Crystal & Case & Method & Remark & IR intensity per cell from the dynamic dipole normal to the surface [km/mol] \\
\hline
hydroxylated (101) face of α-cristobalite SiO2 with 4.9 OH nm⁻² present as single silanols & band of the Si-O stretch of OH bonded to Si (mixed with the bend of OH bonded to Si; motion of the slab's own bonds; 8 modes per cell) at the reacting site before the step O-H* + SiMe3Cl → O-SiMe2Cl* + CH4, in-plane cell area of 1.6 nm² & rev-vdW-DF2 & not checked against measurements & 530 \\